DFT (PBEsol) predicts that rhombohedral CsLaS2 [R-3m] (ε_biax = -0.8% in the (11-20) plane) has a calculated Eg (direct) of 2.455 eV.

optB88-vdW gives monoclinic C6H4BrNO [P21] a calculated Eg (direct) of 0.687 eV.